Rb2CoF4 [I4/mmm] by PBEsol+DMFT => largest long-lived d-shell local moment in the paramagnetic state 2.931 Bohr magnetons, max. d-shell μ_inst 2.942 Bohr magnetons
MoAlOF2 [P4/mmm], using the MoInOF2 cell parameters by PBEsol+DMFT => largest long-lived d-shell local moment in the paramagnetic state 1.503 Bohr magnetons, max. d-shell μ_inst 2.043 Bohr magnetons, mass enhancement factor 3.127
Co5CuAl4 [P4/mmm] by PBEsol+DMFT => largest long-lived d-shell local moment in the paramagnetic state 0.369 Bohr magnetons, max. d-shell μ_inst 1.422 Bohr magnetons, mass enhancement factor 1.595
TaMoSi2C4 [P3m1], under 6 GPa pressure by PBEsol+DMFT => largest long-lived d-shell local moment in the paramagnetic state 0.232 Bohr magnetons, max. d-shell μ_inst 1.744 Bohr magnetons, mass enhancement factor 1.110
Sc4Co2Sn5 [C2/m], using the Y4Co2Sn5 cell parameters by PBEsol+DMFT => largest long-lived d-shell local moment in the paramagnetic state 0.311 Bohr magnetons, max. d-shell μ_inst 1.423 Bohr magnetons, mass enhancement factor 1.268
CuCr5Se8 [F-43m], +2.4% (001) biaxial strain, out-of-plane dimension fixed by PBEsol+DMFT => largest long-lived d-shell local moment in the paramagnetic state 4.041 Bohr magnetons, max. d-shell μ_inst 4.172 Bohr magnetons
Pt10CuNi [P2/m] by PBEsol+DMFT => largest long-lived d-shell local moment in the paramagnetic state 0.544 Bohr magnetons, max. d-shell μ_inst 1.058 Bohr magnetons, mass enhancement factor 1.277
TaFeAs [P-62m] by PBEsol+DMFT => largest long-lived d-shell local moment in the paramagnetic state 0.540 Bohr magnetons, max. d-shell μ_inst 1.796 Bohr magnetons, mass enhancement factor 1.688
InCr4NiSe8 [F-43m] by PBEsol+DMFT => largest long-lived d-shell local moment in the paramagnetic state 3.249 Bohr magnetons, max. d-shell μ_inst 3.464 Bohr magnetons
ZnNi5 [P-62m] by PBEsol+DMFT => largest long-lived d-shell local moment in the paramagnetic state 0.252 Bohr magnetons, max. d-shell μ_inst 1.012 Bohr magnetons, mass enhancement factor 2.109
CoPtPd2 [I-4m2], using the CoPtNi2 cell parameters by PBEsol+DMFT => largest long-lived d-shell local moment in the paramagnetic state 1.296 Bohr magnetons, max. d-shell μ_inst 1.769 Bohr magnetons, mass enhancement factor 2.291
CaVO2 [C2/m] by PBEsol+DMFT => largest long-lived d-shell local moment in the paramagnetic state 2.883 Bohr magnetons, max. d-shell μ_inst 2.971 Bohr magnetons
TaRuFeIn [F-43m] by PBEsol+DMFT => largest long-lived d-shell local moment in the paramagnetic state 0.156 Bohr magnetons, max. d-shell μ_inst 1.743 Bohr magnetons, mass enhancement factor 1.456
C14H20MnN2S10 [P-1] by PBEsol+DMFT => largest long-lived d-shell local moment in the paramagnetic state 4.814 Bohr magnetons, max. d-shell μ_inst 4.833 Bohr magnetons
BaCoZnAl [R3m], +1.5% equibiaxial strain in (11-20) by PBEsol+DMFT => largest long-lived d-shell local moment in the paramagnetic state 0.293 Bohr magnetons, max. d-shell μ_inst 1.360 Bohr magnetons, mass enhancement factor 1.345
ZrWCoSi2 [I-4m2], -1.5% biaxial strain in the (001) plane by PBEsol+DMFT => largest long-lived d-shell local moment in the paramagnetic state 0.605 Bohr magnetons, max. d-shell μ_inst 1.511 Bohr magnetons, mass enhancement factor 1.531